DFT results

BaCo<sub>2</sub>As<sub>2</sub> (I4/mmm), +4.5% biaxial strain in the (001) plane, other dimensions held; DFT-PBEsol (remark: doubtful); strain energy 28.86 meV/atom
CaMg<sub>2</sub>Sb<sub>2</sub> (P-3m1), +1.2% uniaxial strain along [1-100]; MACE-MPA-0+D3(BJ) (machine-learned potential); strain energy 0.783 meV/atom; σ (uniaxial, tension positive) 0.755 GPa
Pb<sub>6</sub>SeTe<sub>5</sub> (P-3m1), -2% uniaxial strain along [11-20]; GFN1-xTB (tight binding); strain energy 1.961 meV/atom; σ (uniaxial, tension positive) -1.045 GPa
wurtzite CdTe (P63mc), +1% biaxial strain in the (0001) plane; SevenNet-0 (machine-learned potential); strain energy 1.267 meV/atom; average in-plane normal stress (+ tensile, − compressive) 0.554 GPa
lithium calcium germanate (Li<sub>2</sub>CaGeO<sub>4</sub>) (I-42m), -1% biaxial strain in the (001) plane; SevenNet-l3i5 (machine-learned potential); strain energy 0.914 meV/atom; average in-plane normal stress (+ tensile, − compressive) -1.256 GPa
KCdSb (P4/nmm), +1% biaxial strain in the (001) plane; PET-OMat-S (machine-learned potential); strain energy 0.866 meV/atom; average in-plane normal stress (+ tensile, − compressive) 0.401 GPa
Mg<sub>3</sub>Mn<sub>4</sub>O<sub>7</sub> (Immm), -3.6% biaxial strain in the (100) plane; PET-OMat-S (machine-learned potential); strain energy 26.18 meV/atom; average in-plane normal stress (+ tensile, − compressive) -11.32 GPa
epsilon-Ag<sub>3</sub>Sn, +3% biaxial strain in the (010) plane; DFT-PBEsol (remark: doubtful); strain energy 14.61 meV/atom
InGa<sub>3</sub>N<sub>4</sub> (Cm), -1.5% biaxial strain in the (100) plane; PET-OMAD-S+D3(BJ) (machine-learned potential); strain energy 6.096 meV/atom; average in-plane normal stress (+ tensile, − compressive) -5.465 GPa
W<sub>3</sub>MoS<sub>7</sub>Se (P3m1), +2% biaxial strain in the (0001) plane, other dimensions held; PBE+D3(BJ); strain energy 12.38 meV/atom; average in-plane normal stress (+ tensile, − compressive) 5.386 GPa
elpasolite Cs2KInF6 (Fm-3m), +1.5% shear strain between [110] and [001]; DFT (LDA); strain energy 0.201 meV/atom; shearing stress (τ) 0.224 GPa
ZrMoCoSi2 (I-4m2), -0.5% biaxial strain in the (001) plane; MACE-MPA-0 (machine-learned potential); strain energy 0.464 meV/atom; average in-plane normal stress (+ tensile, − compressive) -0.978 GPa
Ag<sub>2</sub>CuIn (P3m1), +4.5% shear strain between [11-20] and [0001]; PET-OMat-S (machine-learned potential); strain energy 3.803 meV/atom; shearing stress (τ) 1.473 GPa
SnSiGe<sub>2</sub> (P-4m2), +3.6% uniaxial strain along [001], other dimensions held; WC; strain energy 8.701 meV/atom; σ (uniaxial, tension positive) 3.086 GPa
TaZr<sub>2</sub>N<sub>3</sub> (I4/mmm), +3% uniaxial strain along [100]; PET-MAD-S 1.6 (machine-learned potential); strain energy 7.822 meV/atom; σ (uniaxial, tension positive) 7.104 GPa
cubic perovskite cesium calcium chloride (Pm-3m), -3% biaxial strain in the (110) plane; DFT (LDA); strain energy 10.81 meV/atom; average in-plane normal stress (+ tensile, − compressive) -2.110 GPa
Cu<sub>2</sub>InAlSe<sub>4</sub> (I-4), +3% uniaxial strain along [100]; DFT-PBE (remark: doubtful: it includes the strain energy of another functional's geometry); strain energy -0.494 meV/atom
Zn<sub>2</sub>GaAl<sub>3</sub>O<sub>8</sub> (Cm), +3% uniaxial strain along [010], other dimensions held; MACE-MPA-0 (machine-learned potential); strain energy 7.681 meV/atom; σ (uniaxial, tension positive) 7.679 GPa
scandium tantalate (ScTaO<sub>4</sub>) (Cmmm), -3% biaxial strain in the (100) plane; DFT-PBEsol; strain energy 36.97 meV/atom; average in-plane normal stress (+ tensile, − compressive) -17.45 GPa
Pb<sub>5</sub>CdTe<sub>6</sub> (C2/m), -1% uniaxial strain along [100]; PET-MAD-S 1.6 (machine-learned potential); strain energy 0.394 meV/atom; σ (uniaxial, tension positive) -0.372 GPa
ScGe<sub>2</sub>SbSe<sub>5</sub>, sheet, +3% biaxial strain in its plane; PET-OMat-S (machine-learned potential); strain energy 11.41 meV/atom; mean in-plane 2D stress (positive = tensile) 3.773 N/m
Ti<sub>3</sub>W<sub>3</sub>Ru<sub>7</sub> (R3m), +2.4% biaxial strain in the (0001) plane, other dimensions held; PET-OMat-S (machine-learned potential); strain energy 26.46 meV/atom; average in-plane normal stress (+ tensile, − compressive) 11.01 GPa
HfTiGeSi<sub>3</sub> (C2), +4.5% shear strain between [001] and [010]; PET-OMat-S (machine-learned potential); strain energy 6.951 meV/atom; shearing stress (τ) 3.156 GPa
Rb<sub>2</sub>AgInBr<sub>6</sub> (Fm-3m), +2.4% biaxial strain in the (001) plane; DFT-PBEsol; strain energy 4.698 meV/atom; average in-plane normal stress (+ tensile, − compressive) 0.958 GPa